compound & symmetry & case & method & remark & result \\
\hline
triclinic C$_{10}$H$_{22}$MnN$_{4}$O$_{16}$P$_{4}$ & P-1, triclinic & at p = 5 GPa & r2SCAN+rVV10+SOC & doubtful & conduction-band effective mass 6.69 m_e \\
monoclinic MgPb$_{2}$SnTe$_{3}$S & Pm, monoclinic & - & PET-MAD-S 1.6 (machine-learned potential) & - & arithmetic mean of the Voigt and Reuss shear moduli 17.11 GPa; Young's modulus (Voigt–Reuss–Hill average) 43.46 GPa; Voigt-Reuss-Hill Poisson ratio ν$_{VRH}$ 0.270; polycrystalline longitudinal elastic wave velocity v$_{l}$ 2.885 km/s; polycrystalline transverse sound velocity 1.619 km/s; Debye temperature derived from elastic moduli 170.9 K \\
Mg2Co2Si & P4/mbm & - & PBEsol & - & density of states within about 0.2 eV of the Fermi energy 0.693 states/eV per atom; arithmetic mean of the Voigt and Reuss shear moduli 61.31 GPa; Young's modulus (Voigt–Reuss–Hill average) 157.2 GPa; c$_{11}$ 215.0 GPa; c$_{12}$ 140.9 GPa; c$_{13}$ 52.35 GPa \\
monoclinic VSnSe$_{2}$Te$_{2}$ & P2/m, monoclinic & - & rVV10 & not the ground state & volume per atom 27.1 Å³/atom \\
monoclinic Ta$_{2}$SiGe$_{3}$ & C2, monoclinic & - & r2SCAN & - & density of states within about 0.2 eV of the Fermi energy 0.269 states/eV per atom \\
Al5P2As3 & I-4m2 & - & EV93 & doubtful & conduction-band effective mass 0.37 m_e \\
Pb2Si2CGe3 & Cmm2 & - & PBEsol & - & density of states within about 0.2 eV of the Fermi energy 0.365 states/eV per atom \\
trigonal RuCo$_{2}$NiAl$_{2}$ & P3m1, trigonal & at p = 2.5 GPa & PBEsol & - & magnetic moment 0.29 Bohr magnetons per atom \\
monoclinic Sc$_{6}$Bi$_{2}$SbTe$_{3}$ & C2/m, monoclinic & -3% (001) biaxial strain & PET-MAD-S 1.6 (machine-learned potential) & - & volume per atom 25.3 Å³/atom \\
Zn3Hg5S8 & Pm & - & Stillinger-Weber (force field) & - & volume per atom 23.0 Å³/atom \\
GaAl2Se3 & C2/m & - & r2SCAN+D3(BJ) & - & E$_{f}$ -0.76 eV atom⁻¹ \\
tetragonal CO$_{2}$ & P4$_{2}$/mnm, tetragonal & at p = 2 GPa & revTPSS & - & conduction-band effective mass 0.75 m_e \\
CsPCl6 & F-43m & - & r2SCAN & - & theoretical lowest direct band-gap energy E$_{dir}$ 2.057 eV \\
B2 PdCu & - & - & r2SCAN & - & density of states within about 0.2 eV of the Fermi energy 0.817 states/eV per atom; average Fermi velocity 3.398 10⁵ m/s \\
triclinic CuMoSe$_{4}$ & P1, triclinic & ordered, space group P1, 67% unlike pairs & optPBE-vdW & doubtful: it includes the strain energy of another functional's geometry & energy measured from that of the P-1 ordering with an unlike-pair fraction of 0% 31.63 meV/atom \\
orthorhombic Cd$_{4}$MgBeSe$_{4}$Te$_{2}$ & Pmm2, orthorhombic & at p = 3 GPa & DD-r2SCANH & - & theoretical lowest direct band-gap energy E$_{dir}$ 2.244 eV \\
Nb2Ru7Co & P3m1 & - & PBEsol & - & density of states within about 0.2 eV of the Fermi energy 0.936 states/eV per atom; spin polarization near the Fermi level -3.72 %; largest on-site spin moment 0.838 μB \\
rhombohedral Sb$_{3}$Al$_{2}$P$_{4}$As & R3m, rhombohedral & - & PBEsol & doubtful: it relaxed to a cell whose proportions differ from the given one's by over 8% & volume per atom 26.3 Å³/atom \\
tetragonal LuHf$_{2}$NbO$_{8}$ & I-4m2, tetragonal & - & PBEsol & - & harmonic mean of the directional hole effective masses 3.948 m_e \\
monoclinic PbCd$_{2}$SnSe$_{4}$ & C2, monoclinic & - & r2SCAN-L & doubtful: it includes the strain energy of another functional's geometry & E$_{f}$ -0.57 eV atom⁻¹ \\
monoclinic Nb$_{3}$SnGe$_{5}$ & C2, monoclinic & - & HSE06 & - & theoretical band-gap energy 0.00 eV \\
tetragonal AgSbF$_{4}$ & P4/mmm, tetragonal & - & vdW-DF-C09 & doubtful: it includes the strain energy of another functional's geometry & E$_{f}$ -1.93 eV atom⁻¹ \\
tetragonal UCoGa$_{5}$ & P4/mmm, tetragonal & - & PBEsol & - & lowest Γ-point phonon frequency excluding acoustic modes (imaginary reported as negative) 104.7 1/cm \\
tetragonal Na$_{2}$O$_{8}$IBr & I-4m2, tetragonal & - & TPSS & - & conduction-band effective mass 0.71 m_e \\